Calculated properties

With r2SCAN+rVV10, we obtain for the band of the Ru-O stretch of OH bonded to Ru (one mode per cell) at the reacting site after the step O-Ru(C5H5)* + H2O → O-Ru(OH)* + CpH (earlier: RuCp2 binds at O-H and loses Cp as CpH) on low-cristobalite SiO2(101) (single-silanol coverage: 4.9 nm⁻²) (1.6 nm² cell) (remark: such values missed their lab check in r2SCAN+rVV10; the product may have lower forms; less sure, as it couples to atoms that were held) a ν̃_harm of 606 cm⁻¹ and a harmonic frequency with H replaced by D of 583 cm⁻¹.